Computed values

Compound & Space group & Case & Method & Remark & log10 of the equilibrium association constant K = [XY]/([X][Y]) in dilute solution at 100 °C (pair and free-solute concentrations per host atom) & log10 of the equilibrium association constant K = [XY]/([X][Y]) in dilute solution at 400 °C (pair and free-solute concentrations per host atom) \\
\hline
Cu & Fm-3m & Ru-O pair (Ru on Cu's site and interstitial O), 108-site supercell & r²SCAN & not checked against measurements; only an order of magnitude, with no vibrational entropy & 1.6 & 1.6 \\
Al & Fm-3m & Cu-N pair (Cu on Al's site and interstitial N), 108-site supercell & PBEsol on rescaled r2SCAN geometries & not checked against measurements; takes r2SCAN's k-mesh correction, which is too large for this functional; may not be converged with the k-mesh; only an order of magnitude, with no vibrational entropy & 1.8 & 1.6 \\